First-principles data

* Tl3AsSe3 (space group P213): r2SCAN+rVV10 bulk modulus 25 GPa
* La2ThO4Te (space group P4/mmm): r2SCAN+rVV10 bulk modulus 102 GPa
* ScBe2B (space group Cmcm): DFT-r2SCAN bulk modulus 131 GPa
* NbMn2Co4Al (space group P4/mmm): DFT-r2SCAN bulk modulus 187 GPa
* ZnSc8Hf6N15 (space group C2/m): DFT-PBEsol bulk modulus 237 GPa
* Sr5Ca4MgTe10 (space group P-1): DFT-r2SCAN bulk modulus 38 GPa
* Bi2GaAsTe6 (space group R3): r2SCAN+rVV10 bulk modulus 24 GPa
* ordered SnAs0.25P0.75 (space group P-3): r2SCAN+rVV10 bulk modulus 28 GPa
* ordered TlSn0.5Si0.5Te2 (space group P21/c): r2SCAN+rVV10 bulk modulus 18 GPa
* Mg2Zn3(Br3)2(OH)8 (space group P-1): r2SCAN+rVV10 bulk modulus 30 GPa
* ZrTaONS2 (space group P21): DFT-r2SCAN bulk modulus 158 GPa
* KBaBi2O6 (space group Fm-3m): DFT-r2SCAN bulk modulus 124 GPa